{"compound": "low-cristobalite SiO2(101) (single-silanol coverage: 4.9 nm⁻²)", "system": "band of the O-H stretch of hydrogen-bonded OH bonded to Si (one mode per cell) at the reacting site after the step O-HfCl3* + H2O2 → O-HfCl2(OOH)* + HCl (earlier: HfCl4 binds at O-H and loses Cl as HCl), cell covering 1.6 square nanometres", "method": "r2SCAN+rVV10", "remark": "not checked against measurements; the product may have lower forms", "infrared band strength per cell for out-of-plane polarisation [km/mol]": 210}